Computed values

Within r2SCAN+rVV10, FeGeS₂ (C222) is found to have a ΔE_f of -0.40 eV/atom.

Hf2Nb2Mn6GaAl (P3m1) was studied in r2SCAN, where its net magnetization equals 0.01 Bohr magnetons per atom.